DFT results

Compound, Case, Method, Remark, Result
CH3CH2CH2C bound to the silicon-terminated (10-11) face of hexagonal-phase MoSi2, -, rev-vdW-DF2, -, closest C(ads)–Si(surf) contact 1.89 angstrom; closest C(ads)–Mo(surf) contact 2.21 angstrom; d_max(C-C) within the adsorbate 1.54 angstrom
amorphous-phase Ta2O5, "reaction Ta-O + H2 → Ta-H + H-O of one molecule with one Ta-O bond, lowest found in a search over such bonds", rev-vdW-DF2 on r2SCAN+rVV10 geometries, the same calculation in r2SCAN+rVV10 missed its lab check on reaction energies; a learned potential made the glass; the search is unsure in glasses with a metal; reducing the cations instead may be far more favourable; the attacked bond doesn't fully break, "ΔE_rxn (vs. free molecule + empty glass, negative = favourable) 0.24 eV"